Computed values

F6HgLiRb (P312), (11-20) slab, 10.8 Å film by GGA-PBEsol -> electron affinity χ 7.7 eV
Rb2ReBr6 (Fm-3m), (111) surface, 12.1 Å film by GGA-PBEsol (remark: not the ground state) -> electron affinity χ 4.4 eV
KLiZnTe2 (C2/m), (100) surface, 12.0 Å film by N12-SX -> electron affinity χ 2.1 eV
Bi3InSe6 (Cmc21), (110) slab, 8.9 Å film by PBEsol+D3(BJ) -> electron affinity χ 4.2 eV
Ba4ClSbTe2 (I4/mmm), (100) slab, 10.3 Å film by GGA-PBEsol -> electron affinity χ 2.6 eV
CdFrI3 (C2/m), (001) slab, 12.2 Å film by mBEEF -> electron affinity χ 2.7 eV
potassium hexahydridosilicate (P-3m1), (11-20) slab, 7.9 Å film by HSE -> electron affinity χ 2.2 eV
La2NiRuO6 (P21/c), (010) surface, 11.3 Å film by HSE -> electron affinity χ 3.5 eV
GeS5Se5Sn4, 2D sheet by r²SCAN+rVV10 (remark: doubtful) -> electron affinity χ 5.6 eV
Al2Ga3N2P3 (Cm), (010) slab, 5.3 Å film by r²SCAN -> electron affinity χ 4.5 eV
Al2In3P4Sb (R3m), (11-20) slab, 8.3 Å film by mBEEF -> electron affinity χ 4.0 eV
BiS3Sb3Te3 (Pm), 2D sheet, 2 layers by mTASK (remark: doubtful) -> electron affinity χ 3.7 eV